Hf2Ta3WC6 [P-3m1] | DFT (PBEsol) (remark: without LO-TO splitting) | highest Γ-point phonon frequency 699 cm⁻¹
AlYPd2 intermetallic [P4/mmm, #123] | HSEsol (remark: without LO-TO splitting) | highest Γ-point phonon frequency 259 cm⁻¹
ZrPdAuZn intermetallic [F-43m, #216] | DFT (PBEsol) (remark: without LO-TO splitting) | highest Γ-point phonon frequency 178 cm⁻¹
TiS3 [Cmcm], -1.5% biaxial strain in the (010) plane | rVV10 (remark: without LO-TO splitting) | highest Γ-point phonon frequency 529 cm⁻¹ [experiment: unstrained TiS3 (P21/m): highest zone-centre phonon = 559 cm⁻¹ (298 K, Ag mode, Raman)]
MgGeP2O8 [C2/m, #12] | PET-OMAD-S (machine-learned potential) (remark: without LO-TO splitting) | highest Γ-point phonon frequency 1213 cm⁻¹
wurtzite AlP [P63mc], +0.8% biaxial strain in the (0001) plane | DFT (r2SCAN) (remark: without LO-TO splitting) | highest Γ-point phonon frequency 432 cm⁻¹
Co2RuSi2 (cobalt ruthenium silicide) [I4/mmm, #139], +1% biaxial strain in the (001) plane | PET-OMat-S (machine-learned potential) (remark: without LO-TO splitting) | highest Γ-point phonon frequency 520 cm⁻¹
V2Tl intermetallic [I4/mmm, #139], on the lattice of Nb2Tl | DFT (PBEsol) (remark: without LO-TO splitting) | highest Γ-point phonon frequency 223 cm⁻¹
Cd3Zn2Se4Te [Cm, #8] | PET-MAD-S 1.6 (machine-learned potential) (remark: without LO-TO splitting) | highest Γ-point phonon frequency 211 cm⁻¹
L21 Co2FeAl, -3.6% uniaxial strain along [001] | hybrid DFT (HSE06) (remark: without LO-TO splitting) | highest Γ-point phonon frequency 368 cm⁻¹
TiNi2Si [Fm-3m] | MACE-MPA-0 (machine-learned potential) (remark: without LO-TO splitting) | highest Γ-point phonon frequency 296 cm⁻¹
MgCd3S2Se2 [R3m, #160], at 6 GPa | DFT (PBEsol) (remark: without LO-TO splitting) | highest Γ-point phonon frequency 362 cm⁻¹
Hf2GaSb3 (hafnium gallium antimonide) [P-4m2, #115], at 1.5 GPa | DFT (PBEsol) (remark: without LO-TO splitting) | highest Γ-point phonon frequency 207 cm⁻¹
InGa3P2As2 [R3m, #160], +2.25% shear strain between [0001] and [1-100] | hybrid DFT (HSE06) (remark: without LO-TO splitting) | highest Γ-point phonon frequency 368 cm⁻¹
Ba2ScBiO6 (barium scandium bismuth oxide) [R-3, #148], -1% biaxial strain in the (0001) plane | DFT (PBEsol) (remark: without LO-TO splitting) | highest Γ-point phonon frequency 716 cm⁻¹
MgAl2TiO6 (magnesium aluminum titanium oxide) [R3, #146], -3.6% uniaxial strain along [0001] | DFT (PBEsol) (remark: without LO-TO splitting) | highest Γ-point phonon frequency 724 cm⁻¹
hexagonal MnCoGe [P63/mmc], +2.4% biaxial strain in the (10-10) plane, other dimensions held | PET-OMat-S (machine-learned potential) (remark: without LO-TO splitting) | highest Γ-point phonon frequency 267 cm⁻¹
CdZn4Te5 [R3m] | DFT (PBEsol) (remark: without LO-TO splitting) | highest Γ-point phonon frequency 196 cm⁻¹
InAl3N3As [R3m], +1.5% biaxial strain in the (0001) plane, other dimensions held | DFT (r2SCAN) (remark: doubtful: the k-mesh, or the interpolation on it, may be too coarse; without LO-TO splitting) | highest Γ-point phonon frequency 710 cm⁻¹
Sc2InAlN4 (scandium indium aluminum nitride) [P3m1, #156] | DFT (PBEsol) (remark: without LO-TO splitting) | highest Γ-point phonon frequency 731 cm⁻¹
Y2TeS [P6_3/mmc, #194] | PET-MAD-S 1.6 (machine-learned potential) (remark: without LO-TO splitting) | highest Γ-point phonon frequency 302 cm⁻¹
Co2Zn2Ge (cobalt zinc germanide) [P-3m1, #164] | HISS (remark: without LO-TO splitting) | highest Γ-point phonon frequency 297 cm⁻¹
TaNbVN3 [P-6] | SevenNet-0 (machine-learned potential) (remark: without LO-TO splitting) | highest Γ-point phonon frequency 588 cm⁻¹
Ti2RhPtPb2 intermetallic [P-6m2, #187], on the lattice of Ti2RhPtAl2 | DFT (r2SCAN) (remark: without LO-TO splitting) | highest Γ-point phonon frequency 317 cm⁻¹